When Mo2CSi (P-6m2, No. 187) is calculated with DFT (r2SCAN), the density of states within about 0.4 eV of the Fermi level is 0.461 states/eV per atom.
We ran HSEsol on W5Ti3 (C2/m, No. 12) and found that its density of states within about 0.4 eV of the Fermi level is 0.709 states/eV per atom.
We ran hybrid DFT (HSE06) on Sn4Au2Pd (C2/m, No. 12) (remark: doubtful: it includes the strain energy of another functional's geometry) and found that its formation energy is -0.27 eV per atom.
We ran DFT (r2SCAN) on the (110) surface of AlAu6Pd2 (C2/m, No. 12) (11.6 Å slab) and found that its work function is 4.82 eV.